Calculated properties

Q: What does r2SCAN give for RhPtGe2 (rhodium platinum germanide) (P21/m)?
A: The heat of formation is -0.57 eV per atom.

Task: estimate the r²SCAN+rVV10 result for RbCuInBr6 (rubidium copper indium bromide) (P1).
Answer: heat of formation -1.00 eV per atom

Task: estimate the r²SCAN+rVV10 result for Tl4PuSe4 (thallium plutonium selenide) (C2/m).
Answer: heat of formation -0.86 eV per atom

Q: What does r2SCAN give for CaCu2V2O8 (calcium copper vanadium oxide) (P21/c)?
A: The heat of formation is -2.18 eV per atom.

Task: estimate the r2SCAN result for Gd2Sc2Si2C (I4/mmm).
Answer: heat of formation -0.84 eV per atom

Task: estimate the r²SCAN+rVV10 result for SrMgSe2 (R-3m).
Answer: heat of formation -1.87 eV per atom

Q: What does r2SCAN give for the Mg-Ag-Zn compound MgAg4Zn3 (Pmm2)?
A: The heat of formation is -0.04 eV per atom.

Q: What does r2SCAN give for Cs2TlScF6 (Fm-3m)?
A: The heat of formation is -3.34 eV per atom.